Simulation summary

Calculations on scission of SiCl2F* into SiCl2* and F* on the (011) face of IrSi terminated by Si (axes b < a < c) with RPBE//rev-vdW-DF2 (remark: not checked against measurements) yield a reaction energy (each species adsorbed separately) of -0.56 eV.

With DFT (PBEsol), we obtain for wurtzite AlN containing 8.33 at.% lutetium relative to total cations ((0001) film, -3% biaxial strain, Al44Lu4N48 SQS cell, homogeneous polarization switching via the h-BN-like structure) (remark: the same calculation in r2SCAN+rVV10 missed its lab check; real films switch at far lower fields) an intrinsic coercive field from the path's steepest slope (forward) of 47.5 MV/cm and an intrinsic coercive field from the path's steepest slope (backward) of 47.4 MV/cm.

With HSE06 + transition-state theory with r2SCAN prefactors, we obtain for an O vacancy filled by one H in amorphous In-Ga-Zn oxide, In:Ga:Zn atomic ratio 1:3:2 (mean of the values at the individual sites) (remark: a learned potential made the glass; not checked against measurements) a log10 of the lowest-barrier hop's rate per second (charge +1, H moves among the metals, at 100 °C) of -9.5, a log10 of the lowest-barrier hop's rate per second (charge +1, H moves among the metals, at 250 °C) of -2.9 and a log10 of the lowest-barrier hop's rate per second (charge +1, H moves among the metals, at 400 °C) of 0.7.

Calculations on Heusler Pd2ScAl (space group #225) with r2SCAN with spin–orbit coupling + Boltzmann transport (remark: the same calculation in r2SCAN missed its lab check; the phonons aren't converged; the lattice has imaginary phonons at 295 K in one or more functionals) yield an electron mean free path at 295 K, as ρλ over the phonon-limited resistivity of 4.53 nm and a current-weighted electron mean free path at 295 K of 5.38 nm.

Calculations on NH3 on Ge(100)(2×1) with a single SH and a single H on each dimer, the SH groups aligned on one side of the row (0.78 intact molecules per nm²) with r2SCAN+rVV10 (remark: not checked against measurements) yield an adsorption energy (negative if bound) of -0.43 eV.

With r2SCAN + T-matrix and Boltzmann transport, we obtain for a substitutional gallium impurity at the boron site in zinc-blende BP (space group #216) (charge q = 0, n_def = 1×10²⁰ cm⁻³) (remark: this method missed its lab check) a lattice thermal conductivity at 300 K (with only the defect's mass change) of 175 W/(m K) and a lattice thermal conductivity at 300 K (with only the defect's force-constant change) of 316 W/(m K).

With RPBE//rev-vdW-DF2, we obtain for conversion of the ring species cyclo[CCCHCHCHCH]* to cyclo[CCCCHCHCH]* with release of H* onto Rh(211) (remark: not checked against measurements) a reaction energy (each species adsorbed separately) of 0.07 eV.

With DFT-LDA, we obtain for polar orthorhombic HfO2 (space group 29) with cation-site Ca at 3.12% and compensating O vacancies on 1.56% of the O sublattice ((001) film, equibiaxial strain +2%, one SQS realization, cell contents Hf31CaO63) (remark: not checked against measurements) a mean static permittivity (at fixed strain) of 23.0, a static permittivity normal to the film (at fixed strain) of 23.0, a mean optical permittivity of 5.09, a static permittivity along the long axis a (at fixed strain) of 20.4, a static permittivity along b (at fixed strain) of 25.7 and a static permittivity along the polar axis c (at fixed strain) of 23.0.

Calculations on Hf(NMe2)4 adsorbed on TiN(111), with a full layer of O in the places of the next N (coverage 0.68 per nm², intact) with r2SCAN+rVV10 (remark: an idealized termination; a bond of the surface opens) yield a deformation energy of the surface of 1.47 eV, a deformation energy of the adsorbate of 0.65 eV, an interaction energy of the deformed adsorbate and surface of -4.07 eV and a nonlocal dispersion term of the adsorption energy of -0.69 eV.

Calculations on the reaction O-H* + MoO2Cl2 → O-MoO2Cl* + HCl at a full inhibitor layer of methanesulfonic acid (bound by MeSO3H + OH* → CH3SO3* + H2O; 3.6 per nm²), less one molecule per cell, on OH-terminated amorphous Al2O3 (7.2 OH nm⁻²) (1.11 nm² supercell) with HSE06-D3(BJ)//r2SCAN+rVV10 (remark: not checked against measurements; one patch of a glass that a learned potential made; the slab has a lower form) yield a transition-state energy (relative to the separated reactants) of -0.12 eV, an activation barrier (from the adsorbed state) of 1.23 eV and a reaction energy (from the separated reactants to the separated products) of -0.32 eV.

Calculations on the reaction CCHC(O)CCHC* → CCHC(C)O* + CHC* on Mo(110) with r2SCAN+rVV10//rev-vdW-DF2 (remark: the same calculation in rev-vdW-DF2 missed its lab check) yield an activation barrier from the adsorbed reactant of 0.63 eV.

With harmonic transition-state theory on rev-vdW-DF2, we obtain for the reaction Ru(dmbd)(CO)* → Ru(CO)* + dmbd* on Ru(0001) (dmbd: 2,3-dimethylbutadiene) (remark: this method missed its lab check on barriers; no saddle, as the path falls straight to the products) a log10 of the forward rate constant in s⁻¹ (200 °C) of 5.8, a log10 of the forward rate constant in s⁻¹ (300 °C) of 6.9, a log10 of the forward rate constant in s⁻¹ (400 °C) of 7.7 and a log10 of the backward rate constant in s⁻¹ (300 °C, per site at unit coverages) of 7.3.

Calculations on a substitutional arsenic impurity at the nitrogen site in hexagonal GaN (charge +1, spin 1/2, about C1 symmetry, nucleus: Ga with 3 N at 1.92 to 1.93 Å and 1 As at 2.28 Å, 2.28 Å from the atom with the most spin) with HSE06 hybrid DFT (remark: the isotropic part lacks core polarization) yield an isotropic ⁶⁹Ga hyperfine coupling a of -53.4 MHz and an axial ⁶⁹Ga hyperfine coupling b (A∥ = a + 2b) of 1.48 MHz.

With r2SCAN+rVV10 on rescaled rev-vdW-DF2 geometries, we obtain for the Pt_Si defect 4.2 Å beneath the Si-terminated MnP-type RhSi(011) surface (lattice parameters b < a < c) (remark: the same calculation in rev-vdW-DF2 missed its lab check on pure metals) a substitution energy (Pt taken from solid Pt, Si returned to solid Si) of 3.22 eV.

Calculations on Ni-doped Σ9 (221)[1-10] symmetric tilt grain boundary of fcc Ag (solute on the Ag site 2.5 Å away from the interface plane, boundary area of 0.76 nm² per solute atom) with r2SCAN meta-GGA (remark: this method missed its lab check) yield a segregation energy from a substitutional site in bulk Ag (negative if bound) of 0.06 eV.

With ωB97M-V/SMD//B3LYP-D4 with no outer waters, we obtain for the aqueous equilibrium [Co(C6H4O2)(H2O)4] + C6H4O2²⁻ ⇌ [Co(C6H4O2)2]²⁻ + 4 H2O (ligand, in any protonation state: catecholate) (remark: this method missed its lab check; the method's mean absolute error on like measurements is 8.1 log units) a log10 of the binding constant at 25 °C of 21.2 and a standard Gibbs energy of reaction at 25 °C of -121.0 kJ/mol.

Calculations on mode I cleavage on (111) in TiC (titanium carbide) (space group #225) (stepped fracture surface, in-plane cell vectors of 6.12 and 6.12 Å at 60° to each other) with r2SCAN+rVV10 on r2SCAN geometries (remark: not checked against measurements; r2SCAN probably overstates the clean faces' magnetism) yield a relaxed work of separation (both faces together, for the lowest structure found in r2SCAN) of 6.87 J/m².

With rev-vdW-DF2, we obtain for the reaction AlH(Me-amd)* → Al(Me-amd)* + H* on Al-terminated θ-CuAl2(001) (Me-amd: N,N'-dimethylacetamidinate) (remark: this method missed its lab check) an activation barrier from the adsorbed reactant of 0.71 eV.

With HSE06 on r2SCAN geometries, we obtain for an In atom (bonded to 5 O; 3.77 Å from the defect) at an O vacancy holding two H (charge +2; as one H on metal and a hydroxyl; the missing O was bonded to 2 In and 2 Ga; nearest metals Ga at 2.0 Å, In at 2.2 Å, Ga at 2.2 Å, In at 2.7 Å and Ga at 3.4 Å) in amorphous In-Ga mixed oxide with a molar In-to-Ga ratio of 3:1 (remark: such values missed their lab check, which had only other elements; a learned potential made the glass; the sign means little, as η is near 1) a quadrupole coupling C_Q of ¹¹⁵In of 227 MHz.

With r2SCAN with spin–orbit coupling + Boltzmann transport with a constant mean free path, we obtain for La2RhIn8 (space group P4/mmm) (r2SCAN structure) (remark: not checked against measurements) a transverse orbital magnetoresistance Δρ/ρ (averaged over three axes, with field times mean free path at 100 T nm) of 3.3 %, a transverse orbital magnetoresistance Δρ/ρ (averaged over three axes, with field times mean free path at 1000 T nm) of 69 %, a longitudinal orbital magnetoresistance Δρ/ρ (averaged over three axes, with field times mean free path at 100 T nm) of 1.5 % and a longitudinal orbital magnetoresistance Δρ/ρ (averaged over three axes, with field times mean free path at 1000 T nm) of 22 %.

Calculations on an N atom (in C8H23HfN4; bonded to 2 C and Hf) of reacted Hf(NMe2)4 (split into C8H23HfN4 (on W) and H (on W)) on bare W(110) (coverage 0.88 per nm²) with RPBE ΔSCF on r2SCAN+rVV10 geometries (remark: its lab check passed, but had no case like this; other products may be lower; the hole is probably overscreened in this small cell; a charge-transfer final state, so the main line may lie higher) yield a core-level N 1s binding energy (from the Fermi level, calibrated to one measured line) of 398.16 eV.

Calculations on a free-standing Hf0.5Zr0.5O2 slab (parent phase: polar orthorhombic Pca21, orientation: (111), cation layers: 5) (polar axis c, Hf and Zr in alternate planes, with 1 × (O²⁻ added on the positive face and O²⁻ taken off on the negative face) per 45 Å² cell) with one-shot HSE06 on r2SCAN+rVV10 orbitals and geometries (remark: not checked against measurements; it may have no barrier to the lower form; only metastable; the k-mesh can miss a band edge) yield an electron affinity (from the bulk band edge, polarization's positive face) of 3.56 eV and an electron affinity (from the bulk band edge, polarization's negative face) of 0.61 eV.

Calculations on the gas-phase ion-pair formation e⁻ + Hf(NMe2)2(OEt) → Hf(NMe2)2⁺ + OEt⁻ + e⁻ with PBE0-D3(BJ)//ωB97X-D3(BJ) (remark: not checked against measurements) yield a thermochemical threshold energy at 0 K of 9.04 eV.

Calculations on the ligand transfer F* + HCl → Cl* + HF, which hands Cl to a top Al atom (originally bonded to 5 F) on (11-20) surface of α-AlF3 (1.39 nm² surface cell) with r2SCAN+rVV10 yield a length of the new Cl-Al bond in the product of 2.10 Å.

Calculations on one Mg atom on free-standing graphene with a divacancy whose 4 rim atoms each carry one H with RPBE on r2SCAN+rVV10 geometries (remark: the same calculation in r2SCAN+rVV10 missed its lab check) yield a binding energy (at its deepest site, against the free atom, positive if bound) of -0.06 eV, an energy relative to the free atom (at the transition state for passing through) of 1.92 eV, an energy relative to an adatom on the pristine sheet (at its deepest site) of 0.01 eV and an energy relative to an adatom on the pristine sheet (at the transition state for passing through) of 1.87 eV.

Calculations on the gas-phase dissociative electron attachment e⁻ + SnMe3(NH2) → SnMe3⁻ + NH2 with ωB97M-V//ωB97X-D3(BJ) (remark: not checked against measurements) yield a thermochemical threshold energy at 0 K of 1.75 eV.

With DFT-LDA, we obtain for wurtzite ZnO with Na on 4.17% of the cation sites and Al on 4.17% of the cation sites (stress-free, one quasi-random Zn44Na2Al2O48 cell) (remark: not checked against measurements) a longitudinal sound speed along c at open circuit of 6.57 km/s.

With CCSD(T)//ωB97X-D3(BJ), we obtain for the gas-phase dissociative ionization e⁻ + Al(NH2) → Al⁺ + NH2 + 2 e⁻ (remark: not checked against measurements) a thermochemical threshold energy at 0 K of 10.33 eV.

Calculations on the gas-phase insertion reaction of SiH2 with SiHCl3 giving SiH2ClSiHCl2 with PW6B95-D3(BJ)//ωB97X-D3(BJ) yield a reaction enthalpy at 298 K of -222.9 kJ/mol.

Calculations on the gas-phase dissociative ionization e⁻ + MgMe(OH) → MgMe + OH⁺ + 2 e⁻ with ωB97M-V//ωB97X-D3(BJ) (remark: not checked against measurements) yield a thermochemical threshold energy at 0 K of 17.75 eV.

With scalar-relativistic Hartree-Fock, we obtain for the H + Cu system (two neutral atoms in free space) (lowest electronic state found, relative to the separated-atom limit) (remark: not checked against measurements) an interaction energy (0.05 Å apart) of 5743.1 eV, an interaction energy (0.07 Å apart) of 3617.0 eV, an interaction energy (0.1 Å apart) of 2130.7 eV, an interaction energy (0.125 Å apart) of 1496.8 eV, an interaction energy (0.15 Å apart) of 1102.3 eV and an interaction energy (0.2 Å apart) of 645.1 eV.

With LDA on r2SCAN+rVV10 geometries, we obtain for a free-standing HfO2 slab (parent phase: polar orthorhombic Pca21, orientation: (001), cation layers: 6) (polar axis [001], 2 NH3 added to each side of the 26 Å² surface cell, positive and negative refer to the as-cut polarization) (remark: not checked against measurements; the film left that phase as it relaxed, and what it became depends on the search; rough, as the bare film leaves this phase) an energy change from the bare film (per NH3 taken up, negative if favorable) of -1.486 eV.